RPBE//rev-vdW-DF2 predicts that Mo((CH3)3CN)2Cl2 adsorbed on Mo(110) precovered with 24.0 B per nm² (cell cross-section 1.75 nm^2) (remark: the same calculation in rev-vdW-DF2 missed its lab check on clean surfaces; an adsorbed state may be short-lived; it may split as it lands; the search may have missed a lower arrangement of the layer; the clean surface was searched harder than the layer) has a change in adsorption energy relative to the clean surface (positive = weaker binding) of 2.37 eV.